Crystal & Symmetry & System & Theory & Remark & Result \\
\hline
CoCu & #187 & ε_[11-20] = -1.6%, uniaxial & MEAM (force field) & - & total energy per atom referenced to zero strain 1.947 meV atom⁻¹; σ$_{uniaxial}$ (tensile > 0) -3.405 GPa \\
CsGaRe2O6 & P4/mmm & -1% biaxial strain in the (001) plane & PET-OMat-S (machine-learned potential) & - & total energy per atom referenced to zero strain 3.463 meV atom⁻¹; average in-plane stress (tensile positive) -4.111 GPa \\
Cu2InGaSe4 & I-4 & +3% shear strain between [001] and [100] & PET-OMat-S (machine-learned potential) & - & total energy per atom referenced to zero strain 2.185 meV atom⁻¹; σ$_{shear}$ 0.988 GPa \\
ordered Sn$_{0.75}$Si$_{0.25}$Se$_{2}$ & #164 & biaxially strained by -2.25% in the (0001) plane, cell otherwise fixed & PET-MAD-S 1.6+D3(BJ) (machine-learned potential) & - & total energy per atom referenced to zero strain 12.64 meV atom⁻¹; average in-plane stress (tensile positive) -3.796 GPa \\
ordered Hf$_{0.25}$Ti$_{0.75}$Si & #6 & ε_[010] = +3%, uniaxial & PET-OMat-S (machine-learned potential) & - & total energy per atom referenced to zero strain 7.754 meV atom⁻¹; σ$_{uniaxial}$ (tensile > 0) 5.242 GPa \\
ordered Ga$_{0.75}$Al$_{0.25}$P$_{0.75}$As$_{0.25}$ & #160 & biaxially strained by +2% in the (0001) plane & PBEsol & - & total energy per atom referenced to zero strain 8.887 meV atom⁻¹; average in-plane stress (tensile positive) 3.407 GPa \\
ordered Ga$_{0.75}$Al$_{0.25}$As$_{0.75}$Sb$_{0.25}$ & #8 & ε_[001] = +0.8%, uniaxial & PBEsol & - & total energy per atom referenced to zero strain 0.447 meV atom⁻¹; σ$_{uniaxial}$ (tensile > 0) 0.805 GPa \\
LaYNb$_{2}$O$_{8}$ & #5 & biaxially strained by +4.5% in the (010) plane & MACE-MPA-0 (machine-learned potential) & - & total energy per atom referenced to zero strain 38.25 meV atom⁻¹; average in-plane stress (tensile positive) 8.943 GPa \\
ilmenite-type cadmium titanate & - & biaxially strained by +2% in the (0001) plane, cell otherwise fixed & LDA & - & total energy per atom referenced to zero strain 13.31 meV atom⁻¹; average in-plane stress (tensile positive) 8.887 GPa \\
In$_{6}$WO$_{12}$ & #148 & ε_[11-20] = +2%, uniaxial & PBEsol & - & total energy per atom referenced to zero strain 2.046 meV atom⁻¹; σ$_{uniaxial}$ (tensile > 0) 2.934 GPa \\
CuZn2As2O8 & P-1 & +2.25% biaxial strain in the (010) plane, other dimensions held & MACE-MPA-0 (machine-learned potential) & - & total energy per atom referenced to zero strain 6.153 meV atom⁻¹; average in-plane stress (tensile positive) 3.201 GPa \\
C & Fd-3m & +3.6% biaxial strain in the (001) plane & SCC-DFTB (tight binding) & - & total energy per atom referenced to zero strain 54.17 meV atom⁻¹; average in-plane stress (tensile positive) 40.01 GPa \\
alpha-cesium chloride & - & biaxially strained by +1.5% in the (111) plane & PBE & - & total energy per atom referenced to zero strain 0.818 meV atom⁻¹; average in-plane stress (tensile positive) 0.301 GPa \\
Ga$_{3}$P$_{2}$N & #9 & ε_[010] = -0.8%, uniaxial & PBE & - & total energy per atom referenced to zero strain 0.572 meV atom⁻¹; σ$_{uniaxial}$ (tensile > 0) -1.277 GPa \\
Ta$_{2}$TiC$_{3}$ & #164 & under uniaxial strain of -3.6% in the [0001] direction, other dimensions fixed & CHGNet 0.3.0 (machine-learned potential) & - & total energy per atom referenced to zero strain 17.01 meV atom⁻¹; σ$_{uniaxial}$ (tensile > 0) -14.57 GPa \\
ordered AlSe$_{0.5}$S$_{0.5}$ & - & atomically thin sheet, biaxially strained in plane by +3% & r2SCAN & - & total energy per atom referenced to zero strain 15.79 meV atom⁻¹; avg. in-plane σ$_{2D}$ (tension > 0) 2.923 N/m \\
Pt$_{2}$NiAg$_{2}$Cu$_{7}$ & #25 & biaxially strained by +2% in the (001) plane, cell otherwise fixed & SevenNet-l3i5 (machine-learned potential) & - & total energy per atom referenced to zero strain 10.61 meV atom⁻¹; average in-plane stress (tensile positive) 5.965 GPa \\
rock-salt hafnium carbide & #225 & biaxially strained by +1% in the (110) plane & PBEsol & doubtful & total energy per atom referenced to zero strain 4.075 meV atom⁻¹ \\
ordered HgSe$_{0.5}$Te$_{0.5}$ & #160 & biaxially strained by +1% in the (10-10) plane & MACE-MPA-0+D3(BJ) (machine-learned potential) & - & total energy per atom referenced to zero strain 1.095 meV atom⁻¹; average in-plane stress (tensile positive) 0.539 GPa \\
SnSe$_{2}$O$_{6}$ & #205 & under uniaxial strain of +1.5% in the [001] direction, other dimensions fixed & PET-MAD-S 1.6 (machine-learned potential) & - & total energy per atom referenced to zero strain 0.570 meV atom⁻¹; σ$_{uniaxial}$ (tensile > 0) 0.766 GPa \\
2H-silicon carbide & - & ε_[11-20] = -1.5%, uniaxial & PBEsol & - & total energy per atom referenced to zero strain 3.579 meV atom⁻¹; σ$_{uniaxial}$ (tensile > 0) -7.399 GPa \\
SrPbHfTiO$_{6}$ & #82 & biaxially strained by -2% in the (100) plane & PBE & - & total energy per atom referenced to zero strain 11.06 meV atom⁻¹; average in-plane stress (tensile positive) -6.972 GPa \\
SiSn & Cm & +1.5% uniaxial strain along [010] & SevenNet-0 (machine-learned potential) & - & total energy per atom referenced to zero strain 0.677 meV atom⁻¹; σ$_{uniaxial}$ (tensile > 0) 0.538 GPa \\
Ga8TeSe7 & P3m1 & -1.6% biaxial strain in the (0001) plane & PET-OMat-S+D3(BJ) (machine-learned potential) & - & total energy per atom referenced to zero strain 4.379 meV atom⁻¹; average in-plane stress (tensile positive) -1.794 GPa \\